First-principles data

| Formula | Symmetry | Case | Method | Result |
|---|---|---|---|---|
| ZnIn$_3$As$_3$Se | R3m, #160 | - | r2SCAN+rVV10 | calculated smallest direct gap 0.47 eV |
| AlAsO$_4$ | P$\bar{1}$, #2 | neutral V$_{O}$ defect, O-rich conditions | r2SCAN | formation energy E$_f$ 2.01 eV |